r2SCAN predicts that Fe$_4$Co$_4$PtNi [P4mm] has an electronic DOS in a window of about ±0.4 eV centered on the Fermi energy of 0.468 states/eV per atom, a spin polarization P close to the Fermi level of -45.49 % and a max. atomic spin moment m$_s$ of 3.095 μB.

PBEsol predicts that Ta$_5$W$_3$ [P4/mmm] has an electronic DOS in a window of about ±0.4 eV centered on the Fermi energy of 0.887 states/eV per atom.

revTPSS gives the neutral point defect Zr$_{i}$ in Zr$_3$TiWSi$_3$ [P-6c2] (32-atom cell) an electronic DOS in a window of about ±0.4 eV centered on the Fermi energy of 0.574 states/eV per atom.

HISS gives Sb substituting for Pt (6-fold site) in Pt3Se4 [I41/amd] (1 in 12) an electronic DOS in a window of about ±0.4 eV centered on the Fermi energy of 0.258 states/eV per atom.

r2SCAN predicts that the neutral point defect Sr$_{i}$ in SrRu$_2$GeAs [I4mm] (25-atom cell) has an electronic DOS in a window of about ±0.4 eV centered on the Fermi energy of 0.384 states/eV per atom.

GFN1-xTB (tight binding) predicts that the point defect Al$_{Sn}$ in TiSnPt$_2$Se$_8$ [P3m1] (1 in 4) has an electronic DOS in a window of about ±0.4 eV centered on the Fermi energy of 0.775 states/eV per atom.

PBEsol gives CsCl-type RuSi [Pm-3m] an electronic DOS in a window of about ±0.4 eV centered on the Fermi energy of 0.153 states/eV per atom.

PBEsol gives the neutral point defect V$_{O}$ (site 2 of 3) in Sr$_2$CaNbO$_6$ [P2$_1$/c] (40-atom cell) an electronic DOS in a window of about ±0.4 eV centered on the Fermi energy of 0.773 states/eV per atom.

HSE06 gives the neutral point defect N$_{i}$ in VHf$_2$TaC$_4$ [R-3m] (32-atom cell) an electronic DOS in a window of about ±0.4 eV centered on the Fermi energy of 0.238 states/eV per atom.

LDA predicts that Al substituting for Ga in CoGaSn [F-43m] (1 in 8) has an electronic DOS in a window of about ±0.4 eV centered on the Fermi energy of 0.707 states/eV per atom.

HSE03 predicts that Pb substituting for Mg in Ba2SrMg [P4/mmm] (1 in 8) has an electronic DOS in a window of about ±0.4 eV centered on the Fermi energy of 1.085 states/eV per atom.

HSE06 predicts that the point defect Cs$_{Ba}$ in BaZnGa [P6$_3$/mmc] (1 in 8) has an electronic DOS in a window of about ±0.4 eV centered on the Fermi energy of 0.711 states/eV per atom.